| Compound | System | Functional | Remark | 0 K thermochemical limit for the reaction [eV] |
|---|---|---|---|---|
| electron-attachment-induced cleavage of vapor-phase MnO2Cl into neutral MnO2 and the atomic chlorine anion | - | r2SCAN-D4//ωB97X-D3(BJ) | not checked against measurements; a ground state's spin is unsure | -0.03 |
| the gas-phase dissociative ionization e⁻ + InH3(PMe3) → InH3⁺ (as loosely held pieces) + PMe3 + 2 e⁻ | - | B2GP-PLYP-D3(BJ)//ωB97X-D3(BJ) | not checked against measurements | 10.42 |
| the gas-phase dissociative ionization e⁻ + SiHBr2I → SiHBrI + Br⁺ + 2 e⁻ | - | ωB97M-V//ωB97X-D3(BJ) | not checked against measurements | 15.51 |
| electron-attachment-induced cleavage of vapor-phase PdOCl into neutral PdCl and the atomic oxygen anion | - | B2GP-PLYP-D3(BJ)//ωB97X-D3(BJ) | not checked against measurements | 0.99 |
| the gas-phase ion-pair formation e⁻ + BiCl2 → BiCl⁺ + Cl⁻ + e⁻ | - | CCSD(T)//ωB97X-D3(BJ) | not checked against measurements | 7.30 |
| gas-phase dissociative ionization e⁻ + cyclohexanone → C6H9O (SMILES O=C1[CH]CCCC1) + H⁺ + 2 e⁻ | - | PBE0-D3(BJ)//ωB97X-D3(BJ) | - | 17.30 |
| gas-phase dissociative ionization e⁻ + SiH2(vinyl) → SiH2⁺ + C2H3 + 2 e⁻ | - | ωB97M-V//ωB97X-D3(BJ) | not checked against measurements | 12.13 |
| gas-phase dissociative electron attachment e⁻ + MeNO2 → CH2NO2⁻ + H | parent molecule: nitromethane | PBE0-D3(BJ)//ωB97X-D3(BJ) | not checked against measurements | 1.77 |